DFT results

SevenNet-0+D3(BJ) (machine-learned potential) gives PbP2O6F2 (P-3, trigonal) (remark: doubtful: it relaxed to a cell whose proportions differ from the given one's by over 8%) a volume of 15.4 Å³ per atom.